Simulation summary

Compound & Space group & Functional & Remark & Result \\
\hline
YMnO3 & P63cm & r2SCAN+U and HSE06 & signs depend on the cell's orientation & piezoelectric stress coefficient (e15) 0.39 C/m²; piezoelectric stress coefficient (e31) 0.02 C/m²; piezoelectric stress coefficient (e33) 0.25 C/m² \\
NaNd3GeS7 & P63 & r2SCAN & signs depend on the cell's orientation & piezoelectric stress coefficient (e14) -0.10 C/m²; piezoelectric stress coefficient (e15) -0.21 C/m²; piezoelectric stress coefficient (e31) -0.36 C/m²; piezoelectric stress coefficient (e33) 1.16 C/m² \\
rippite (KNbSi$_2$O$_7$) & - & r2SCAN & signs depend on the cell's orientation & piezoelectric stress coefficient (e15) -0.05 C/m²; piezoelectric stress coefficient (e31) 0.02 C/m²; piezoelectric stress coefficient (e33) -1.30 C/m² \\
InS & R3m & r2SCAN & signs depend on the cell's orientation & piezoelectric stress coefficient (e15) 0.83 C/m²; piezoelectric stress coefficient (e22) 0.38 C/m²; piezoelectric stress coefficient (e31) 1.09 C/m²; piezoelectric stress coefficient (e33) 3.83 C/m² \\